Computed values

When Sc36CP12S24 (Pmm2) (NM calculation) is calculated with r²SCAN, the volume per atom is 18.1 Å³/atom.
When Ru3P2 (P-3m1) is calculated with r²SCAN, the formation energy per atom is -0.55 eV/atom.
When TaCuRb2Se4 (Fddd) is calculated with HSE06, the theoretical VBM–CBM gap is 2.92 eV.
We ran HSE06 on ReSn6La17O36 (P1) and found that its theoretical smallest direct gap is 1.88 eV.
When VGaF6 (R-3) is calculated with r2SCAN+rVV10 (remark: the magnetic order is undecided), the magnetic moment is 0.25 μ_B/atom.
We ran r²SCAN on the (001) surface of ZrTiSb (I4/mmm) and found that its surface formation energy is 1.38 J m⁻².
When a dilute Rh impurity in Ir5Co3 (C2/c) is calculated with r²SCAN, the solution energy of Rh is -0.08 eV, the solution energy of Rh at the solubility limit is 0.03 eV and the misfit volume of Rh is -0.5 Å³.
We ran r²SCAN on the C_i defect in Zr6O2N (Pnnm) and found that its binding energy (BE) of one additional C atom is 1.41 eV, its volume change on inserting one C atom is 3.8 Å³ and its total magnetic moment of the cell with one extra C atom relative to the pristine cell is 0.00 μ_B.
When Cu2CsSe3 (Cmcm) is calculated with r2SCAN+rVV10, the bulk elastic modulus is 30 GPa.
When a neutral Te vacancy in Sc3SiTe2 (C2/m) (Te-rich) is calculated with r²SCAN, the formation energy is 3.72 eV.
We ran r2SCAN+rVV10 on the (0001) surface of Ag3ScCl6 (R-3) (atoms: as cut) and found that its semilocal IP is 4.99 eV and its EA (semi-local DFT) is 1.93 eV.
When cadmium silicon phosphide chalcopyrite is calculated with HSE06+D3, the volume per atom is 20.5 Å³/atom.